{"compound": "CrTiIrO6", "space_group": "P42nm, #102", "method": "r2SCAN+U", "2p orbital population per O atom (occupied states)": 4.9, "band center ε_2p − E_VBM of occupied O states [eV]": -3.98}